Computed values

Q: What does r2SCAN+rVV10 give for antipolar orthorhombic (Pbca) Hf0.5Zr0.5O2 with Zn on 3.12% of the cation sites and compensating vacancies on 1.56% of the O sites (clamped to the polar phase's (111) plane at +2% biaxial strain, in its own lowest orientation, one quasi-random Zr16Hf15ZnO63 cell) (remark: not checked against measurements)?
A: The energy above the polar Pca2_1 film is 1.3 meV per formula unit.